DFT results

[r²SCAN ΔSCF on r²SCAN+rVV10 geometries] bare (010) surface of NiSi (space group Pnma, b < a and b < c), surface Ni atom (bonded to 4 Si, and to O of the adsorbate; 0.1 Å above the adsorbate-free surface's top heavy atom) beside intact adsorbed EtCOOH, coverage 0.89 × 10¹⁴ cm⁻² (remark: its lab check passed, but had no case like this; the thin slab distorts; the surface is metastable, as it has a lower form; at best metastable, as a reacted form is lower; a bond of the surface opens): binding energy offset of the nickel 2p3/2 photoemission peak from the substrate's own peak = -0.91 eV, initial-state term of ΔEB(Ni 2p3/2) relative to the substrate line = -0.78 eV, final-state relaxation term in BE(Ni 2p3/2) − BE(substrate Ni 2p3/2) = -0.13 eV